{"compound": "beta-silicon nitride", "system": "V_N–Si_N pair, 3-fold Si-coordinated N site (mean distance 1.73 Å) and 3-fold Si-coordinated N site (mean distance 1.74 Å), total magnetic moment 0 μB for q = +2 and 1 μB for q = +1, metastable configuration for q = +1", "method": "HISS", "remark": "such values missed their lab check", "vertical luminescence energy for conduction-band electron capture, initial defect charge +2 [eV]": 2.23, "E_opt (vertical), electron photoionization to the conduction band from charge +1 [eV]": 4.24, "vertical emission energy for radiative hole capture at charge state +1 [eV]": 2.39, "vertical photoionisation energy for hole release from charge state +2 [eV]": 4.39}
{"compound": "a-In–Ga–Zn–O with cation ratio In:Ga:Zn = 5:1:3", "system": "O atom (neighbours Ga at 1.86 Å (which has 4 O), In at 2.09 Å (4 O), In at 2.37 Å (6 O), In at 2.43 Å (6 O); 3.34 Å from the defect) at an O vacancy (charge +1; the missing O was bonded to 4 In; nearest metals In at 2.0 Å, In at 2.4 Å, In at 2.6 Å, In at 2.6 Å and Zn at 3.3 Å)", "method": "HSE06 on r²SCAN geometries", "remark": "a learned potential made the glass; it may ionize in a larger cell", "s contribution to the local spin moment in the PAW sphere [electrons]": 0.007, "spin-up minus spin-down p occupancy of the atom's PAW sphere [electrons]": 0.059}
{"compound": "amorphous In-Ga-Zn oxide (In:Ga:Zn = 2:1:2)", "system": "In atom (bonded to 6 O at 2.14 to 2.27 Å), defect-free, quenched sample 4", "method": "HSE06 on r²SCAN geometries", "remark": "such values missed their lab check, which had only other elements; a learned potential made the glass", "¹¹⁵In quadrupolar coupling constant C_Q [MHz]": 120}
{"compound": "NiSi (nickel monosilicide)", "space_group": "Pnma", "system": "point defect V_Ni", "method": "PBEsol", "remark": "the same calculation in r2SCAN missed its lab check on diffusion in compounds; a lower path may exist", "migration energy along a [eV]": 2.49, "diffusion activation energy Q along the a axis, defect formation plus migration, stoichiometric composition at 300 °C [eV]": 3.80, "migration energy Em (∥ b) [eV]": 2.02, "activation energy for diffusion along b (formation + migration), stoichiometric crystal at 300 °C [eV]": 3.33, "migration barrier along c [eV]": 2.49, "activation energy for diffusion along c (formation + migration), stoichiometric crystal at 300 °C [eV]": 3.80}
{"compound": "hydroxylated tetragonal SrTiO3(001), SrO-ended, with 3.3 OH that bridge two Sr and 3.3 lattice OH per nm²", "system": "surface Sr atom (bonded to 8 O; 1.6 Å below the surface's top heavy atom; one of 8 alike)", "method": "HSE06 ΔSCF on r²SCAN+rVV10 geometries", "remark": "its lab check passed, but had no case like this; the real surface's full reconstruction is left out; the surface is metastable, as it has a lower form; its calibration, in a metal, may not carry over", "Sr 3d5/2 core ionization energy (vacuum-level reference, calibrated using one measured peak) [eV]": 136.81}
{"compound": "lutetium nickel boride LuNiB4", "space_group": "Pbam", "system": "after r2SCAN structural relaxation, unit cell with c < a < b", "method": "LAK", "⟨vF⟩ [×10⁵ m/s]": 4.01}
{"compound": "aqueous cleavage of the Si-B bond of Si(OH)3-BH3⁻ (a cluster model of boron-doped silicon) by water", "system": "model with 3 extra explicit waters, reacting directly in pure water without forming an adduct", "method": "ωB97M-V/SMD//B3LYP-D4", "remark": "this method missed its lab check", "electronic energy of the product complex relative to the isolated reactants [kJ/mol]": -137.4}
{"compound": "surface reaction CH2CO_ads → CHCO_ads + H_ads on single-crystal Rh(111)", "method": "r²SCAN+rVV10//rev-vdW-DF2", "remark": "the same calculation in rev-vdW-DF2 missed its lab check; the slab's lower magnetic state isn't used", "ETS − EIS, with the adsorbed reactant as initial state [eV]": 0.56, "transition-state energy relative to the gas-phase reactant [eV]": -1.52}
{"compound": "PdSi (palladium monosilicide)", "space_group": "Pnma", "system": "point defect Si_i, after kicking one palladium atom out of its site", "method": "r2SCAN", "defect relaxation volume (192-site supercell) [Å3]": 21.2, "distance from the point-defect atom to the closest silicon atom [Å]": 2.32, "Bader charge of the Si defect atom [e]": 0.27}
{"compound": "gas-phase reaction Zn(C2H5)(dmap) → Zn(C2H5)(CH3) + CH3N(CH3)CH2CHO", "system": "dmap: 1-dimethylamino-2-propoxide", "method": "transition-state theory on ωB97M(2)//PBE0-D3(BJ) with Lindemann falloff", "remark": "the same calculation in ωB97M-V missed its lab check on main-group rates", "log10(k/s⁻¹) at 300 °C and 100 Pa N2": -5.0}
{"compound": "CFClBr⁺ formation from gas-phase CHFClBr (e⁻ + CHFClBr → CFClBr⁺ + H + 2e⁻)", "method": "PBE0-D3(BJ)//ωB97X-D3(BJ)", "0 K thermochemical threshold energy [eV]": 12.05}
{"compound": "wurtzite-type AlN with scandium substituted on 41.7% of the cation sites", "system": "(0001) film, biaxial strain ε = +3%, one Al28Sc20N48 quasirandom cell, no domain walls", "method": "r²SCAN+rVV10", "remark": "not checked against measurements", "elastic stiffness coefficient c11 (Voigt notation) [GPa]": 283, "elastic stiffness coefficient c12 (Voigt notation) [GPa]": 151, "elastic stiffness coefficient c13 (Voigt notation) [GPa]": 138, "elastic stiffness coefficient c33 (Voigt notation) [GPa]": 106, "elastic stiffness coefficient c44 (Voigt notation) [GPa]": 133}